clean Cu(110), surface Cu atom (bonded to 7 Cu, and to C and Al of the adsorbate; 0.1 Å above the adsorbate-free surface's top heavy atom; one of 2 alike) beside the adsorbed product of the step AlMe3 → AlMe2* + Me*, surface concentration Γ = 0.93 nm⁻² | r²SCAN ΔSCF on r²SCAN+rVV10 geometries (remark: its lab check passed, but had no case like this; the product may have lower forms) | Cu 2p3/2 binding energy (referenced to the Fermi level, calibrated to one measured line): 932.73 eV | Cu 2p3/2 CLS relative to the substrate component: -0.07 eV | Cu 2p3/2 XPS shift due to initial-state effects, measured from the substrate's own peak: -0.20 eV | final-state term of ΔEB(Cu 2p3/2) relative to the substrate peak: 0.13 eV